Calculations on an N atom (bonded to 2 C and Zr) of intact adsorbed Zr(NEtMe)4 on distorted cubic TaN(100) without adsorbates (adsorption density 0.65 nm⁻²) with r2SCAN ΔSCF on r2SCAN+rVV10 geometries (remark: its lab check passed, but had no case like this; the thin slab distorts; the surface is metastable, as it has a lower form; the slab is probably too thin, so it may be 0.4 eV off) yield an initial-state part of the N 1s shift (relative to the substrate's own line) of -1.12 eV.
With r2SCAN ΔSCF on r2SCAN+rVV10 geometries, we obtain for an N atom (bonded to 2 C and Hf; N-C 1.45 to 1.46 Å, N-Hf 2.06 Å) of intact adsorbed Hf(NEt2)4 on Ru(0001), with a quarter layer of O in hcp hollows (2×2) (coverage 0.57 per nm²) (remark: not checked against measurements) an initial-state part of the N 1s shift (relative to N bonded to 2 C and Hf in gaseous Hf(NEt2)4, after adding the adsorbate-free surface's work function) of 1.19 eV.
With r2SCAN ΔSCF on r2SCAN+rVV10 geometries, we obtain for an N atom (bonded to 2 C and Hf) of intact adsorbed Hf(NEt2)4 on bare Mo(110) (coverage 0.65 per nm²) (remark: not checked against measurements) an initial-state part of the N 1s shift (relative to N bonded to 2 C and Hf in gaseous Hf(NEt2)4, after adding the adsorbate-free surface's work function) of 1.61 eV.